Calculated properties

At the DFT (r2SCAN) level, tetragonal MgPt2Zn2 (space group P4/mbm) shows a density of 11.8 g/cm³.

According to r2SCAN+rVV10 shifted to the HSE06 gap, BaAgAuTe2 (space group Cmme) has a refractive index at 589 nm (along a) of 3.26, a refractive index at 589 nm (along b) of 3.84 and a refractive index at 589 nm (along c) of 3.47.

According to DFT (r2SCAN), Y2Fe2Rh2IrB4 (space group Fmmm) has a states at Fermi level with spin-orbit coupling of 0.38 per eV per atom and a cohesive energy with spin-orbit coupling of 5.96 eV/atom.

At the DFT (r2SCAN) level, LuAg2 (space group I4/mmm) shows an elastic constant (C11) of 115 GPa, an elastic constant (C12) of 83.8 GPa, an elastic constant (C13) of 68.8 GPa, an elastic constant (C33) of 158 GPa, an elastic constant (C44) of 42.2 GPa and an elastic constant (C66) of 75.0 GPa.

At the DFT (r2SCAN) level, Ni3Sn-type LaAl3 shows a width of hyperbolic range of 0.00 eV and a mean interband ε2 from 800 to 2500 nm of 36.

At the r2SCAN shifted to the HSE06 gap level, monoclinic Rb2CdThO4 (space group P2/m) shows a refractive index at long wavelengths of 1.89, an electronic permittivity of 3.56, a refractive index at 589 nm of 1.93, a birefringence at long wavelengths of 0.082, a birefringence at 589 nm of 0.090 and a Abbe number of 33.

At the r2SCAN shifted to the HSE06 gap + spin-orbit coupling level, CsPbBrCl2 (space group P4/mbm) shows a refractive index at long wavelengths of 2.03, an electronic permittivity of 4.13, a refractive index at 589 nm of 2.20, a birefringence at long wavelengths of 0.209, a birefringence at 589 nm of 0.353 and an onset of direct absorption at 1 per μm of 1.79 eV.

According to DFT (r2SCAN), monoclinic Au5Al2 (space group C2/c) has a unscreened plasma energy of free electrons of 6.06 eV, a least unscreened plasma energy over polarisations of 5.79 eV, a plasmonic quality −ε1/ε2 at 633 nm of 1.1, a sunlight absorbed by an opaque piece of 24 %, a daylight through a 10 nm film of 27 % and a width of hyperbolic range of 0.00 eV.

According to DFT (r2SCAN), La2RuCu3 (space group Cm) has a permittivity at 633 nm (ε1) of -3.2 and a permittivity at 633 nm (ε2) of 24.

According to r2SCAN+U, Na3MoF6 (space group P21/c) has an electron density of states mass of 0.36 m_e, an effective density of conduction states at 300 K of 5.4e+18 per cm³, a distance to the next conduction band of its spin of 0.78 eV, a distance to the conduction bottom of the other spin of 0.28 eV, a hole density of states mass of 26 m_e and an effective density of valence states at 300 K of 3.3e+21 per cm³.

At the hybrid DFT (HSE06) level, monoclinic ordered Rb0.5Li0.5FeBr4 (space group C2/m) shows a calculated band gap of 2.9 eV.

At the r2SCAN+rVV10 level, monoclinic RbCuCl4 (space group C2/c) shows an electron density of states mass of 7.6 m_e, an effective density of conduction states at 300 K of 5.3e+20 per cm³, a distance to the next conduction band of 0.05 eV, a hole mass of 9.2 m_e, a hole density of states mass of 11 m_e and an effective density of valence states at 300 K of 9.3e+20 per cm³.